Computed values

When MoOF$_2$ in Cc, No. 9 is calculated with r2SCAN+U, the volume is 13.2 Å³ per atom. When VCr$_4$ in I4/mmm, No. 139 is calculated with PBE, the density is 7.25 g/cm³, the energy above competing phases is -1 meV/atom, the cohesive energy is 4.42 eV/atom and the states at Fermi level is 0.42 per eV per atom. When 2H-PbI$_2$ is calculated with optB86b-vdW, the density is 6.05 g/cm³ and the energy above competing phases is -630 meV/atom. In the lab, PbI2 (P-3m1) shows a density of 6.2 g/cm³ (300 K). When Ag$_2$BiTaO$_6$ in R-3, No. 148 is calculated with r2SCAN, the density is 9.16 g/cm³, the energy above competing phases is 117 meV/atom and the cohesive energy is 4.68 eV/atom. We ran r2SCAN+rVV10 on TiAs in P6$_3$/mmc, No. 194 and found that its energy of formation is -1.08 eV per atom. We ran the learned potential PET-OMATPES, at its own relaxed structure and not DFT's on Ti$_8$Ni$_9$Be$_2$ in P-6m2, No. 187 and found that its volume, as a learned potential alone relaxes it is 12.45 Å³ per atom, its formation energy, as a learned potential alone relaxes it is -0.384 eV per atom and its energy above rivals, as a learned potential alone relaxes it is 21 meV per atom. We ran r2SCAN+rVV10 on TaSe$_4$ in C2/m, No. 12 and found that its net moment is 0.00 μB per atom. We ran PBE on PbHfO$_3$ in R-3c, No. 167 and found that its net moment is 0.00 μB per atom. When YRhSn in P-62m, No. 189 is calculated with r2SCAN, the density is 8.21 g/cm³, the energy above competing phases is -68 meV/atom, the cohesive energy is 5.23 eV/atom and the states at Fermi level is 0.59 per eV per atom. We ran r2SCAN on RbKO in P-43m, No. 215 and found that its net moment is 0.00 μB per atom. When Sr3AgNiO5 in Imm2 is calculated with r2SCAN, the largest atomic moment is 1.38 μB, the magnetisation is 0.00 T and the lead of parallel spins over the best other order is -41 meV per magnetic atom. When pseudo-hollandite TlCr$_5$Se$_8$ is calculated with r2SCAN fit to orders, mean field, the mean-field Curie temperature by the fit to orders is 259 K. When Na$_6$O(SO$_4$)$_2$ in Fm-3m, No. 225 is calculated with r2SCAN, the computed band gap is 3.65 eV. We ran r2SCAN+U on CaFeF$_6$ in C2, No. 5 (remark: the magnetic order is undecided) and found that its largest atomic moment is 3.28 μB, its magnetisation is 0.42 T and its lead of parallel spins over the best other order is 1 meV per magnetic atom. When MnMoO(PO$_4$) in C2/c, No. 15 is calculated with r2SCAN+U, the largest atomic moment is 4.15 μB, the magnetisation is 0.24 T and the lead of parallel spins over the best other order is -147.9 meV per magnetic atom. We ran r2SCAN on C14 ScMn2 in P63/mmc (no spin) and found that its shear modulus is 23 GPa and its Young's modulus is 67 GPa. When Rb3Au3As2 in R-3m is calculated with r2SCAN, the density is 6.81 g/cm³ and the cohesive energy is 2.86 eV/atom. We ran PBE on NiHf$_2$O$_5$ in I4/m, No. 87 and found that its volume is 10.8 Å³ per atom. We ran LDA against the same mixture on Mg$_3$Ti$_4$Nb$_2$N$_9$ in I4$_1$/a, No. 88 (compare: mixture) and found that its energy in LDA above the mixture of its competing phases is 43 meV per atom. We ran r2SCAN+rVV10 on Ba$_4$Sb$_2$S$_9$ in I-4, No. 82 and found that its density is 3.67 g/cm³, its energy above competing phases is 143 meV/atom and its cohesive energy is 4.18 eV/atom. We ran r2SCAN on Ti$_2$Fe$_3$P in P6$_3$/mmc, No. 194 and found that its largest atomic moment is 2.26 μB, its magnetisation is 0.70 T and its size of the spin polarisation at Fermi level is 6 %. We ran r2SCAN+rVV10 on K3ZnH5 in I4/mcm and found that its net moment is 0.00 μB per atom. When SbAsP$_2$Se$_6$ in P1, No. 1 (spin-paired calculation) is calculated with vdW-DF-cx, the energy of formation is -0.06 eV per atom. We ran r2SCAN on K$_3$CuO$_3$ in Cmcm, No. 63 and found that its largest atomic moment is 0.78 μB, its magnetisation is 0.00 T and its lead of parallel spins over the best other order is -2 meV per magnetic atom.